DFT results

RPBE//r²SCAN+rVV10 run on α-cristobalite SiO2 cut along the (101) plane and hydroxylated to 4.9 Q³ Si–OH groups per nm², etch step (*O)3Si(NH2) + HF(g) + H2O(g) → (*O)2SiF(NH2) + *OH + H2O(g) (HF breaking the Si-O back bond, with H2O as the proton's relay), 1.63 nm² cell (remark: not checked against measurements) finished: co-adsorption energy of both molecules before reaction (negative if bound) = -0.71 eV, reaction energy (from the separated reactants to the separated products) = 0.87 eV, reaction energy (from the separated reactants to the separated products, at the best site found) = -0.12 eV, reaction energy (from the separated reactants to the adsorbed products, before desorption) = 0.64 eV
HSE06 on r²SCAN geometries run on InGaZnO4 in the amorphous state, Ga atom (bonded to 4 O; 3.19 Å from the defect) at an O vacancy holding one H (charge -1; as H on metal; the missing O was bonded to 3 In and 1 Zn; nearest metals Zn at 1.6 Å, In at 1.9 Å, In at 2.4 Å, In at 2.4 Å and Ga at 3.5 Å) (remark: such values missed their lab check; a learned potential made the glass; metals trap two of the electrons, and in HSE06 such forms are almost never as stable as charge +1) finished: quadrupole coupling C_Q of ⁷¹Ga = -14.4 MHz
PBEsol ΔSCF on r²SCAN+rVV10 geometries run on Ru(0001) slab with an ordered (2×2) overlayer of O adatoms in threefold hcp positions (¼ monolayer), Hf atom (bonded to 3 N and 5 C, and to O of the surface) of intact adsorbed HfCp(NMe2)3, coverage 0.99 per nm² (remark: not checked against measurements; less sure for a transition metal in a compound) finished: core-level Hf 4f7/2 binding-energy shift (relative to Hf bonded to 3 N and 5 C in gaseous HfCp(NMe2)3, after adding the adsorbate-free surface's work function) = 0.55 eV